Computed values

1. ZnBeSi2N4 in Pc: r²SCAN computed bandgap energy 5.1 eV
2. rhombohedral Pb2ZrTiO6 (02-21) in R3m: r²SCAN surface energy σ 1.0 J/m2
3. rhombohedral Mg3NiO4 in R-3m, temperature: 300: Boltzmann equation in r2SCAN+U (remark: without scattering by spins) isotropically averaged lattice contribution to the thermal conductivity at 300 K (DFT+U, r2SCAN functional) 23.9 W/m·K, smallest principal value of the lattice thermal conductivity tensor at 300 K from the Boltzmann transport equation with r²SCAN+U 16.72 W/m·K, r2SCAN+U Boltzmann-transport phonon thermal conductivity anisotropy factor (highest/lowest direction) at T = 300 K 1.64
4. orthorhombic Rb2NaIn3Te6 in Fmmm: r2SCAN+rVV10 computed minimum direct energy gap 1.46 eV
5. Ag3Sn2Ge3P6 in I-43m, temperature: 300: r2SCAN+rVV10 relative weight of four-phonon processes in the scattering of heat-conducting phonons at 300 K (r2SCAN Boltzmann transport) 12.6 %
6. tetragonal Sr2NbO4 in I4/mmm, wavelength: 633, thickness: 10: GGA-PBEsol minimum plasma energy over polarizations 1.18 eV, second-highest principal plasma energy divided by the highest 1, width of the transparency window above the lowest plasmon 0.34 eV, reflectance at 633 nm 7 %, plasmonic FOM (−Re ε/Im ε) at 633 nm 0.00, L* 33
7. BaSrSn in F-43m: r²SCAN net spin moment 0.0 μB per atom
8. rhombohedral Ba2Pb2ZrO6 in R-3: an independent-particle absorption spectrum (r2SCAN, shifted to HSE06's gap) computed absorption onset relative to the band gap 0.47 eV, birefringence Δn at 589 nm 0.029, refractive index at 589 nm 2.09